When Hf2Zr2CN3 [R-3m] is calculated with r²SCAN, the lattice parameter a is 3.240 angstrom and the c-axis lattice parameter is 31.80 angstrom. We ran r²SCAN on the (10-10) surface of HfTiSi [P-62m] (6.0 Å film) and found that its work function is 3.94 eV. When a (10-10) thin film of MgSc2SnO6 (about 9 Å thick (on the ordered crystal's own axes), with In for the outermost Sc) is calculated with HSE06, the E_vac − E_VBM is 6.59 eV. When V3W5 [P4/mmm] is calculated with r²SCAN, the electronic DOS in a window of about ±0.2 eV centered on the Fermi energy is 0.515 states/eV per atom. We ran HSE06 on a (100) film of W3Al8 (about 13 Å thick ({320} on the underlying tetragonal axes), with Co for the outermost Al) and found that its net magnetization is 0.12 μB per atom. When a Cu-on-Pt substitution in La2PtAuZn4 [Amm2] (1 in 4) is calculated with r²SCAN, the lattice parameter a is 7.038 angstrom, the length of lattice vector b is 4.546 angstrom, the c-axis lattice parameter is 10.04 angstrom, the mean dopant-site bond length (CN = 9) is 2.799 angstrom and the atomic volume change ΔΩ/Ω_0 is -0.390 %. When the (010) AuCuF6 surface [P2_1/c] (5.5 Å film) is calculated with HISS (remark: doubtful: it includes the strain energy of another functional's geometry), the surface energy is -0.14 J/m^2. We ran PET-OMat-S (machine-learned potential) on Ti8Mn2CoRh5 [I4/mmm] and found that its incompressibility is 176 GPa. When MgPt2Al [P4/mmm] is calculated with HSE06, the calculated band gap E_g is 0.00 eV. We ran r²SCAN on Sn substituting for Si in Sc3CuZn3Si2 [P31m] (1 in 6) and found that its substitution energy is 0.80 eV. We ran r²SCAN on Bi3TeSe3 [P2_1/m] and found that its lattice parameter a is 9.359 angstrom, its length of lattice vector b is 4.111 angstrom and its c-axis lattice parameter is 12.01 angstrom. We ran r²SCAN on Lu substituting for Sr in tetragonal SrHfO3 [I4/mcm] (1 in 6) and found that its lattice parameter a is 5.702 angstrom, its c-axis lattice parameter is 8.293 angstrom and its atomic volume change ΔΩ/Ω_0 is -1.418 %.